r2SCAN meta-GGA run on Ni2Cu4Sn5 (C2/c) finished: E_f = -0.07 eV per atom
r2SCAN+U run on Al3VO6 (R3) finished: E_f = -3.15 eV per atom
r2SCAN+rVV10 run on InGeAsO6 (P-31c) finished: E_f = -1.76 eV per atom
r2SCAN meta-GGA run on BeAl2SiN4 (C2221) finished: E_f = -1.46 eV per atom
r2SCAN meta-GGA run on Li5Y5Al4Si2P4N20 (I-4) finished: E_f = -1.35 eV per atom
r2SCAN+rVV10 run on OsNb3Mo2Te8 (P1) finished: E_f = -0.35 eV per atom
r2SCAN meta-GGA run on Pb2SiO5 (C2/c) finished: E_f = -1.80 eV per atom
r2SCAN+rVV10 run on Hf2CuSi2PSe (P4/nmm) finished: E_f = -0.90 eV per atom
r2SCAN meta-GGA run on Ni6IrZn3Ga2 (Pmmm) finished: E_f = -0.28 eV per atom
r2SCAN0 run on Mg15NiO16 (P42/mmc) finished: E_f = -2.19 eV per atom
r2SCAN meta-GGA run on YTaBe2Si2 (P-3m1) finished: E_f = -0.53 eV per atom
r2SCAN meta-GGA run on K2Pt3S4 (Fmmm) finished: E_f = -0.83 eV per atom